## interface of β-AlGa0.75In0.25O3 with β-Ga0.75Al1.25O3, pseudomorphic on β-Ga0.75Al1.25O3(−201)
a dielectric-dependent hybrid with spin–orbit coupling results
conduction band offset (β-Ga0.75Al1.25O3 relative to β-AlGa0.75In0.25O3): 0.518 eV
calculated E_g(β-AlGa0.75In0.25O3): 5.856 eV
calculated E_g(β-Ga0.75Al1.25O3): 6.704 eV

## MgSe0.5625Te0.4375/Hg0.4375Cd0.5625Se on Zn0.625Mg0.375Te(001)
HSE06 with spin–orbit coupling results
conduction band offset (Hg0.4375Cd0.5625Se relative to MgSe0.5625Te0.4375): -1.932 eV
valence band offset (MgSe0.5625Te0.4375 relative to Hg0.4375Cd0.5625Se): -0.365 eV
calculated E_g(MgSe0.5625Te0.4375): 2.855 eV
calculated E_g(Hg0.4375Cd0.5625Se): 0.558 eV

## In0.9375Al0.0625As0.5P0.25Sb0.25/InAs0.0625P0.6875Sb0.25 on InAs(001)
HSE06 with spin–orbit coupling results
conduction band offset (InAs0.0625P0.6875Sb0.25 relative to In0.9375Al0.0625As0.5P0.25Sb0.25): 0.153 eV
valence band offset (In0.9375Al0.0625As0.5P0.25Sb0.25 relative to InAs0.0625P0.6875Sb0.25): 0.131 eV
calculated E_g(In0.9375Al0.0625As0.5P0.25Sb0.25): 0.338 eV
calculated E_g(InAs0.0625P0.6875Sb0.25): 0.622 eV

## interface of Al0.875In0.125P with Ga0.875Al0.125P, pseudomorphic on GaP(001)
HSE06 with spin–orbit coupling results
conduction band offset (Ga0.875Al0.125P relative to Al0.875In0.125P): 0.479 eV
valence band offset (Al0.875In0.125P relative to Ga0.875Al0.125P): -0.342 eV
calculated E_g(Al0.875In0.125P): 2.093 eV
calculated E_g(Ga0.875Al0.125P): 2.230 eV

## interface of Ge with Al0.625Ga0.375As0.6875P0.3125, pseudomorphic on Ge(110)
HSE06 with spin–orbit coupling results
remark: this method failed a lab check: barrier for electrons
conduction band offset (Al0.625Ga0.375As0.6875P0.3125 relative to Ge): 0.163 eV

## interface of InAs with Ga0.8125Al0.1875Sb, pseudomorphic on GaSb(001)
HSE06 with spin–orbit coupling results
conduction band offset (Ga0.8125Al0.1875Sb relative to InAs): 1.024 eV
valence band offset (InAs relative to Ga0.8125Al0.1875Sb): -0.487 eV
calculated E_g(InAs): 0.263 eV
calculated E_g(Ga0.8125Al0.1875Sb): 0.800 eV

## interface of AlSb0.1875As0.8125 with Zn0.5Cd0.5S0.9375Se0.0625, pseudomorphic on Ge(110)
HSE06 with spin–orbit coupling results
remark: this method failed a lab check: barrier for electrons
conduction band offset (Zn0.5Cd0.5S0.9375Se0.0625 relative to AlSb0.1875As0.8125): -0.406 eV

## interface of CdSe0.875S0.125 with CdTe0.5625S0.4375, pseudomorphic on ZnTe(001)
HSE06 with spin–orbit coupling results
conduction band offset (CdTe0.5625S0.4375 relative to CdSe0.875S0.125): 0.308 eV
valence band offset (CdSe0.875S0.125 relative to CdTe0.5625S0.4375): -0.552 eV
calculated E_g(CdSe0.875S0.125): 1.444 eV
calculated E_g(CdTe0.5625S0.4375): 1.200 eV

## interface of Al0.75In0.25As with Al0.25In0.75P, pseudomorphic on InP(001)
HSE06 with spin–orbit coupling results
conduction band offset (Al0.25In0.75P relative to Al0.75In0.25As): -0.181 eV
valence band offset (Al0.75In0.25As relative to Al0.25In0.75P): 0.187 eV
calculated E_g(Al0.75In0.25As): 1.753 eV
calculated E_g(Al0.25In0.75P): 1.759 eV

## interface of Mg0.5625Hg0.4375Se with CdSe0.4375S0.5625, pseudomorphic on GaSb(110)
HSE06 with spin–orbit coupling results
conduction band offset (CdSe0.4375S0.5625 relative to Mg0.5625Hg0.4375Se): -0.023 eV
valence band offset (Mg0.5625Hg0.4375Se relative to CdSe0.4375S0.5625): 0.101 eV
calculated E_g(Mg0.5625Hg0.4375Se): 1.479 eV
calculated E_g(CdSe0.4375S0.5625): 1.557 eV

## interface of Mg0.75Cd0.25Se with MgSe0.75S0.25, pseudomorphic on InP(001)
HSE06 with spin–orbit coupling results
conduction band offset (MgSe0.75S0.25 relative to Mg0.75Cd0.25Se): 0.411 eV
valence band offset (Mg0.75Cd0.25Se relative to MgSe0.75S0.25): 0.358 eV
calculated E_g(Mg0.75Cd0.25Se): 2.855 eV
calculated E_g(MgSe0.75S0.25): 3.623 eV

## interface of KNbO3 with SrTi0.25Hf0.75O3, pseudomorphic on SrTi0.25Hf0.75O3(001)
a dielectric-dependent hybrid with spin–orbit coupling results
remark: this method failed a lab check: barrier for electrons
conduction band offset (SrTi0.25Hf0.75O3 relative to KNbO3): 1.691 eV

## interface of CdTe0.1875S0.8125 with Al0.125Ga0.875As0.1875Sb0.8125, pseudomorphic on In0.75Ga0.25As(110)
HSE06 with spin–orbit coupling results
remark: this method failed a lab check: barrier for electrons
conduction band offset (Al0.125Ga0.875As0.1875Sb0.8125 relative to CdTe0.1875S0.8125): 0.661 eV

## interface of Ga0.375Al0.625N with AlN, pseudomorphic on GaN(0001)
HSE06 with spin–orbit coupling results
conduction band offset (AlN relative to Ga0.375Al0.625N): 0.618 eV
calculated E_g(Ga0.375Al0.625N): 4.310 eV
calculated E_g(AlN): 5.080 eV

## interface of InSb with Al0.125In0.875Sb, pseudomorphic on InSb(110)
HSE06 with spin–orbit coupling results
conduction band offset (Al0.125In0.875Sb relative to InSb): 0.102 eV
valence band offset (InSb relative to Al0.125In0.875Sb): 0.037 eV
calculated E_g(InSb): 0.077 eV
calculated E_g(Al0.125In0.875Sb): 0.216 eV

## interface of BiAlO3 with Bi0.5La0.5AlO3, pseudomorphic on BiAlO3(001)
a dielectric-dependent hybrid with spin–orbit coupling results
remark: this method failed a lab check: barrier for electrons
conduction band offset (Bi0.5La0.5AlO3 relative to BiAlO3): 0.637 eV

## In0.9375Al0.0625P/In0.3125Al0.6875As0.875P0.125 on In0.8125Al0.1875P(001)
HSE06 with spin–orbit coupling results
conduction band offset (In0.3125Al0.6875As0.875P0.125 relative to In0.9375Al0.0625P): 0.431 eV
valence band offset (In0.9375Al0.0625P relative to In0.3125Al0.6875As0.875P0.125): -0.086 eV
calculated E_g(In0.9375Al0.0625P): 1.541 eV
calculated E_g(In0.3125Al0.6875As0.875P0.125): 1.887 eV

## interface of Mg0.3125Zn0.6875Se with AlAs, pseudomorphic on GaAs(110)
HSE06 with spin–orbit coupling results
remark: this method failed a lab check: barrier for electrons
conduction band offset (AlAs relative to Mg0.3125Zn0.6875Se): 0.127 eV

## interface of Ge0.78125Si0.21875 with Si, pseudomorphic on Ge(001)
HSE06 with spin–orbit coupling results
conduction band offset (Si relative to Ge0.78125Si0.21875): -0.735 eV
valence band offset (Ge0.78125Si0.21875 relative to Si): 0.390 eV
calculated E_g(Ge0.78125Si0.21875): 0.813 eV
calculated E_g(Si): 0.469 eV

## interface of Si with Ge0.59375Si0.40625, pseudomorphic on Si(110)
HSE06 with spin–orbit coupling results
conduction band offset (Ge0.59375Si0.40625 relative to Si): 0.136 eV
valence band offset (Si relative to Ge0.59375Si0.40625): -0.643 eV
calculated E_g(Si): 1.123 eV
calculated E_g(Ge0.59375Si0.40625): 0.616 eV

## Y0.5Bi0.5Sc0.5In0.5O3/KNbO3 on Y0.5Bi0.5Sc0.5In0.5O3(001)
a dielectric-dependent hybrid with spin–orbit coupling results
remark: this method failed a lab check: barrier for electrons
conduction band offset (KNbO3 relative to Y0.5Bi0.5Sc0.5In0.5O3): -2.005 eV

## In0.6875Al0.25Ga0.0625P/In0.375Al0.625As0.6875P0.3125 on InP(001)
HSE06 with spin–orbit coupling results
conduction band offset (In0.375Al0.625As0.6875P0.3125 relative to In0.6875Al0.25Ga0.0625P): 0.161 eV
valence band offset (In0.6875Al0.25Ga0.0625P relative to In0.375Al0.625As0.6875P0.3125): -0.140 eV
calculated E_g(In0.6875Al0.25Ga0.0625P): 1.739 eV
calculated E_g(In0.375Al0.625As0.6875P0.3125): 1.760 eV

## In0.125Al0.875As/In0.375Ga0.625As0.25P0.75 on AlAs(001)
HSE06 with spin–orbit coupling results
conduction band offset (In0.375Ga0.625As0.25P0.75 relative to In0.125Al0.875As): -0.095 eV
valence band offset (In0.125Al0.875As relative to In0.375Ga0.625As0.25P0.75): -0.118 eV
calculated E_g(In0.125Al0.875As): 1.890 eV
calculated E_g(In0.375Ga0.625As0.25P0.75): 1.677 eV

## In0.6875Ga0.3125As0.75Sb0.25/InAs0.5625Sb0.4375 on AlSb(001)
HSE06 with spin–orbit coupling results
remark: a layer has next to no gap
conduction band offset (InAs0.5625Sb0.4375 relative to In0.6875Ga0.3125As0.75Sb0.25): 0.135 eV
valence band offset (In0.6875Ga0.3125As0.75Sb0.25 relative to InAs0.5625Sb0.4375): -0.112 eV
calculated E_g(In0.6875Ga0.3125As0.75Sb0.25): 0.014 eV
calculated E_g(InAs0.5625Sb0.4375): 0.038 eV

## interface of PbTiO3 with LaSc0.5Al0.5O3, pseudomorphic on PbTiO3(001)
a dielectric-dependent hybrid with spin–orbit coupling results
remark: this method failed a lab check: barrier for electrons
conduction band offset (LaSc0.5Al0.5O3 relative to PbTiO3): 2.776 eV

## In0.5625Ga0.4375As0.875P0.125/In0.6875Al0.3125As0.625P0.375 on InP(001)
HSE06 with spin–orbit coupling results
conduction band offset (In0.6875Al0.3125As0.625P0.375 relative to In0.5625Ga0.4375As0.875P0.125): 0.396 eV
valence band offset (In0.5625Ga0.4375As0.875P0.125 relative to In0.6875Al0.3125As0.625P0.375): 0.254 eV
calculated E_g(In0.5625Ga0.4375As0.875P0.125): 0.707 eV
calculated E_g(In0.6875Al0.3125As0.625P0.375): 1.358 eV

## interface of ZnTe with CdSe, pseudomorphic on InP(001)
HSE06 with spin–orbit coupling results
conduction band offset (CdSe relative to ZnTe): -1.609 eV
valence band offset (ZnTe relative to CdSe): 0.892 eV
calculated E_g(ZnTe): 2.021 eV
calculated E_g(CdSe): 1.304 eV
experimental value: the interface of ZnTe with CdSe: valence band offset = 0.7 eV (ZnTe's edge is the higher, derived from conduction offset and gaps); the interface of ZnTe with CdSe (zincblende): conduction band offset = 1.22 eV (in size, film, type II alignment, x-ray photoelectron spectroscopy)

## In0.375Al0.625As/In0.0625Al0.9375As0.5Sb0.5 on In0.375Al0.625As(001)
HSE06 with spin–orbit coupling results
conduction band offset (In0.0625Al0.9375As0.5Sb0.5 relative to In0.375Al0.625As): 0.135 eV
valence band offset (In0.375Al0.625As relative to In0.0625Al0.9375As0.5Sb0.5): -0.411 eV
calculated E_g(In0.375Al0.625As): 1.727 eV
calculated E_g(In0.0625Al0.9375As0.5Sb0.5): 1.451 eV

## interface of La0.5Bi0.5Sc0.25In0.75O3 with BiIn0.75Sc0.25O3, pseudomorphic on La0.5Bi0.5Sc0.25In0.75O3(001)
a dielectric-dependent hybrid with spin–orbit coupling results
remark: this method failed a lab check: barrier for electrons
conduction band offset (BiIn0.75Sc0.25O3 relative to La0.5Bi0.5Sc0.25In0.75O3): -0.344 eV

## interface of GaP0.75As0.25 with AlP0.6875As0.3125, pseudomorphic on GaP(001)
HSE06 with spin–orbit coupling results
conduction band offset (AlP0.6875As0.3125 relative to GaP0.75As0.25): -0.584 eV
valence band offset (GaP0.75As0.25 relative to AlP0.6875As0.3125): 0.539 eV
calculated E_g(GaP0.75As0.25): 1.987 eV
calculated E_g(AlP0.6875As0.3125): 1.942 eV

## interface of Zn0.875Mg0.125Se0.6875Te0.3125 with AlSb0.75P0.25, pseudomorphic on InP(110)
HSE06 with spin–orbit coupling results
remark: this method failed a lab check: barrier for electrons
conduction band offset (AlSb0.75P0.25 relative to Zn0.875Mg0.125Se0.6875Te0.3125): 0.191 eV

## In0.4375Ga0.5625As0.9375Sb0.0625/In0.375Al0.3125Ga0.3125As on InP(001)
HSE06 with spin–orbit coupling results
conduction band offset (In0.375Al0.3125Ga0.3125As relative to In0.4375Ga0.5625As0.9375Sb0.0625): 0.348 eV
valence band offset (In0.4375Ga0.5625As0.9375Sb0.0625 relative to In0.375Al0.3125Ga0.3125As): 0.240 eV
calculated E_g(In0.4375Ga0.5625As0.9375Sb0.0625): 0.539 eV
calculated E_g(In0.375Al0.3125Ga0.3125As): 1.127 eV